{"compound": "cubic Y2O3", "space_group": "Ia-3", "system": "interstitial hydrogen (H_i), charge 0, spin 1/2, about C3 symmetry, nucleus: Y with 6 O at 2.26 to 2.33 Å and 1 H at 2.44 Å, 2.44 Å from the atom with the most spin, mean of 4 alike", "method": "hybrid DFT (HSE06)", "remark": "this charge is never the stable one; the isotropic part lacks core polarization", "principal ⁸⁹Y hyperfine value (smallest in size) [MHz]": 7.22, "principal ⁸⁹Y hyperfine value (middle in size) [MHz]": 8.14, "principal ⁸⁹Y hyperfine value (largest in size) [MHz]": 8.21}